DFT results

* rs-MgO (16-f.u. supercell, 8 Mg replaced with Sr), one SQS supercell relaxed to zero stress, P1 symmetry, pseudocubic a ≤ b ≤ c: LDA (remark: not checked against measurements) unit-cell dimension a 4.610 Å, length of lattice vector b 4.780 Å, lattice parameter c 4.883 Å, volume per f.u. 26.88 Å³, maximum absolute deviation of the lattice angles α, β, γ from 90° 1.6 degrees
* Ta(CO)4 on Si-terminated TaSi2(10-12): rev-vdW-DF2 (remark: this method missed its lab check; the surface itself rearranges) E_form using solid Ta and CH4, H2O and H2 gases as references 5.98 eV
* amorphous SiOCN (hydrogen content 11 at.%, cell composition Si40O40N18C10H14), reaction Si-N + HCl → Si-Cl + H-N of one molecule with one Si-N bond, at one 1.72 Å bond picked for a low transition state, with the attacked Si bonded to 1 O and 3 N, and the leaving N to 1 H and 2 Si at angles of 116° and 116° to the bond, with the molecule beside it, before it reacts: r²SCAN+rVV10 (remark: the glass is a bond-switching model) leaving-group distance d(Si–N_lg) at the attacked Si 1.72 Å, distance from the molecule-derived Cl to the attacked Si site 3.65 Å, distance between the Cl of the molecule and the transferred H 1.30 Å, distance between the leaving-group nitrogen and the transferring hydrogen 4.66 Å
* polar orthorhombic ZrO2 (space group Pca2_1) with 3.12% of the cations replaced by Y and 3.12% by V, cell and ions relaxed to zero stress, single Zr30YVO64 SQS cell: HSE06 (remark: not checked against measurements) a-axis length 5.298 Å, unit-cell dimension along the b axis 5.059 Å, lattice constant c 5.089 Å
* gas-phase reaction AlEt3(AsH3) → AlEt3 + AsH3: a collision-limit estimate on r²SCAN-D4//PBE0-D3(BJ) (remark: not checked against measurements; at the collision or kT/h limit) maximum possible log10 k∞ at 200 °C, k∞ in s⁻¹ 13.0
* D022-TiGa3: r2SCAN (remark: not checked against measurements) area fraction of open FS sheets 72 %, contribution of closed hole sheets to the total Fermi surface area 27 %
* electron-attachment-induced dissociation of gaseous AsS into S⁻ and a neutral arsenic atom: B2GP-PLYP-D3(BJ)//ωB97X-D3(BJ) (remark: not checked against measurements) thermodynamic threshold energy at 0 K 1.92 eV
* amorphous In-Ga-Zn oxide (In:Ga:Zn = 1:3:6), Ga atom (bonded to 4 O; 2.87 Å from the defect) at an O vacancy holding two H (charge 0; as two H on metals; the missing O was bonded to 1 Ga and 3 Zn; nearest metals Ga at 1.9 Å, Zn at 2.0 Å, Zn at 2.0 Å, Zn at 2.3 Å and Ga at 3.4 Å): HSE06 on r²SCAN geometries (remark: such values missed their lab check; a learned potential made the glass) NQCC C_Q for Ga-71 -10.8 MHz